Calculated properties

K2NaAgF6 (potassium sodium silver fluoride) (Fm-3m) (constrained to the K2NaCuF6 lattice) was studied in SCAN (remark: doubtful: a missing or small moment may come from starting with too little spin, or none), where its density of states within about 0.2 eV of the Fermi level equals 0.883 states/eV per atom.